Computed values

gaseous AlCl2(NH3) (name: amminedichloroaluminium) was studied in binary-encounter-Bethe (BEB) theory on Hartree-Fock orbitals with an ωB97M-V threshold (remark: this method missed its lab check), where its peak total electron-impact ionization cross section equals 12.5 Å².
fluorine ingress at the Co/Si-terminated (100) face of CoSi (1.3 F atoms/nm², from its most stable site up to 2.15 Å deep to that 2.15 to 4.3 Å deep) was studied in r²SCAN+rVV10 on rescaled rev-vdW-DF2 geometries (remark: not checked against measurements; the slab may have a lower magnetic state; the saddle leads to a state with a displaced host atom; not the effective barrier, as the route passes a lower minimum that would trap the atom), where its energy of the saddle point relative to the starting site (without zero-point energy) equals 0.84 eV.
an In vacancy near the interface of pseudomorphic In0.5Ga0.5As on InP(001) (2.2 Å into the In0.5Ga0.5As from interface 1, at a site bonded to 4 As) was studied in TASK (remark: one site in one model; the defect moves or rebonds away from this site; the same calculation in HSE06 missed its lab check), where its effective correlation energy U (charge +2) equals -0.54 eV.
An O atom (bonded to 2 Ga and 2 Zn; 3.23 Å from the defect) at interstitial H (charge -1; as H on metal; nearest metals Zn at 1.7 Å, Zn at 1.7 Å, Zn at 3.2 Å, Ga at 3.3 Å and Ga at 3.3 Å) in amorphous gallium-zinc oxide (1:1 Ga:Zn) was studied in HSE06 on r²SCAN geometries (remark: such values missed their lab check; a learned potential made the glass; usually not the lowest form at this charge), where its quadrupole coupling C_Q of ¹⁷O equals -2.74 MHz.
Substitutional Al on the Cd site (AlCd) in zinc-blende cadmium telluride (#216) (with the pure elements as reservoirs) was studied in r²SCAN+rVV10 with HSE06 band edges (remark: not checked against measurements), where its formation energy with Fermi level in mid gap equals -0.07 eV and its most stable charge with Fermi level in mid gap equals 1 e.
An O atom (bonded to 1 Ga and 2 Zn; 1.79 Å from the defect) at interstitial H (charge -1; as a hydroxyl; nearest metals Zn at 2.4 Å, Ga at 2.4 Å, Zn at 2.4 Å, Zn at 2.7 Å and Ga at 3.1 Å) in non-crystalline In–Ga–Zn oxide with [In]:[Ga]:[Zn] = 2:1:3 was studied in DFT-r2SCAN (remark: such values missed their lab check; a learned potential made the glass; it may ionize in a larger cell; metals trap two of the electrons, and in HSE06 such forms are almost never as stable as charge +1), where its quadrupole coupling C_Q of ¹⁷O equals 3.23 MHz and its field-gradient asymmetry η equals 0.61.
A free-standing 0.94 nm diameter [100] nanowire of Al3Zr (I4/mmm) (D023 structure, 16 atoms per repeat, as Al12Zr4, 300 K, current along the wire) was studied in PBEsol + non-self-consistent spin-orbit coupling on rescaled r²SCAN geometries (remark: not checked against measurements; its moments gain little, and may vanish with more k-points; run without spin, though it may be magnetic), where its ballistic conductance (Fermi level shifted by -0.2 eV) equals 4.29 G₀, its ballistic conductance (Fermi level shifted by -0.1 eV) equals 3.47 G₀, its ballistic conductance (Fermi level shifted by +0.1 eV) equals 5.75 G₀ and its ballistic conductance (Fermi level shifted by +0.2 eV) equals 4.76 G₀.
The recoil ejection of MoS from the surface of initially clean Mo(110) with 1.2 S atoms added per nm² (kick along the outward normal to the group MoS as a whole with ligands that it shared with its neighbours, which has 10 Mo-Mo and 3 S-Mo bonds to the surface and whose Mo lies 1.66 Å below the highest atom, 0.84 nm² cell at 0 K, one trajectory after a recoil of 10.77 eV, the departing fragment being the kicked atoms with any ligands that hung on them, less any that have broken away) was studied in r²SCAN molecular dynamics, where its kinetic energy of the departing fragment along the normal (at 173.78 fs) equals 0.54 eV, its kinetic energy of the departing fragment along the normal (at 178.03 fs) equals 0.52 eV and its kinetic energy of the departing fragment along the normal (at 233.24 fs) equals 0.34 eV.
Within DFT-r2SCAN, the N–H complex (N_O–H_i) in beta-gallium oxide (#12) (on the O site with 3 Ga neighbours at a mean 1.91 Å, net spin 1 μB at charge +3 and 0 μB at charge +2, in a metastable form at charge +2) (remark: the pair isn't bound at some charges; the host also self-traps holes; such energies were too low in their lab check) is found to have a vertical photoionization energy (hole release from charge +3) of 2.40 eV.
gaseous MoFCl2 (name: dichlorofluoromolybdenum) was studied in binary-encounter-Bethe (BEB) theory on G0W0 levels//ωB97X-D3(BJ) (remark: not checked against measurements), where its peak total electron-impact ionization cross section equals 12.7 Å² and its electron energy at the peak of the ionization cross section equals 76 eV.
Within optB86b-vdW, an antiparallel bilayer of CdBr2 in AbC AcB stacking (sites lettered from the bottom, anions in capitals) (remark: not checked against measurements; sensitive to the choice of valence shells) is found to have an interlayer spacing between the facing atomic planes of 3.155 Å.
Within ωB97M(2) with measured sublimation enthalpies and rev-vdW-DF2's formation energy of the solid, the reaction 2 MoOCl4(g) + 2/3 Si3H8(g) → MoSi2(s) + MoO2Cl2(g) + 3 Cl2(g) + 8/3 H2(g) (remark: the same calculation in ωB97M-V missed its lab check) is found to have a reaction enthalpy at 298 K of 3.37 eV.
The reaction In-O-H* + SiCl4 → In-O-SiCl3* + HCl (next cycle's ligand exchange; following O-H* + InMe3 → O-InMe2* + CH4 and then O-InMe2* + H2O → O-InMe(OH)* + CH4 and then O-InMe(OH)* + H2O → O-In(OH)2* + CH4; the grafted In is bonded to one O and one OH of the surface) on OH-terminated α-cristobalite SiO2(101) with 4.9 OH nm⁻² as single silanols (1.63 nm² cell) was studied in r²SCAN+rVV10 (remark: not checked against measurements; other bonds change too; the starting surface has a lower form), where its reaction energy (from the separated reactants to the separated products) equals -0.53 eV, its reaction energy (from the separated reactants to the adsorbed products, before desorption) equals -1.03 eV and its desorption energy of the gaseous product equals 0.50 eV.
Cleavage on the (11-20) plane of Y (P63/mmc) (cut between atomic planes 1.84 Å apart) was studied in DFT-r2SCAN (remark: a lower, probably false magnetic state was set aside), where its traction (at a rigid opening of 0.15 Å) equals 3.46 GPa, its traction (at a rigid opening of 0.3 Å) equals 5.97 GPa, its traction (at a rigid opening of 0.45 Å) equals 7.65 GPa, its traction (at a rigid opening of 0.6 Å) equals 8.64 GPa, its traction (at a rigid opening of 0.8 Å) equals 9.21 GPa and its traction (at a rigid opening of 0.9 Å) equals 9.26 GPa.
wurtzite CdSe (P63mc) with I on 2.78% of the Se sites (4.9×10²⁰ cm⁻³) (periodic array of neutral dopants, at the undoped r2SCAN+rVV10 lattice, no spin-orbit coupling) was studied in TASK on r²SCAN geometries (remark: not checked against measurements), where its Fermi level above the conduction band edge (undoped host with as many electrons in jellium) equals 0.964 eV.
An In atom (bonded to 5 O at 2.11 to 2.28 Å) in amorphous In-Ga oxide (In:Ga = 2:1) (defect-free, quenched sample 4) was studied in r²SCAN with semicore states (remark: such values missed their lab check, which had only other elements; a learned potential made the glass), where its quadrupole coupling C_Q of ¹¹⁵In equals 230 MHz.